{"compound": "EuMgGa", "space_group": "Pnma", "method": "r2SCAN meta-GGA", "enthalpy of formation [eV per atom]": -0.41}
{"compound": "Au₃IBr", "space_group": "Cmcm", "method": "r2SCAN meta-GGA", "mass density [g/cm³]": 8.71, "signed distance to the hull of all other phases (positive above) [meV atom⁻¹]": 40, "cohesive energy [eV per atom]": 2.63}
{"compound": "Mo₂SeI₂", "space_group": "P1", "system": "no spin", "method": "r2SCAN meta-GGA", "enthalpy of formation [eV per atom]": -0.51}
{"compound": "cubic Laves phase YCo₂", "method": "r2SCAN meta-GGA", "maximum local moment m_max [μ_B]": 1.52, "saturation magnetic polarisation J_s [T]": 0.51, "magnitude of the spin polarisation P at the Fermi energy [%]": 72, "ferromagnetic stabilization energy relative to the lowest competing magnetic order [meV per magnetic atom]": 35.6, "experimental value": "YCo2 (amorphous): saturation moment per atom = 1.07 μB (per Co atom, extrapolated to 0 K)"}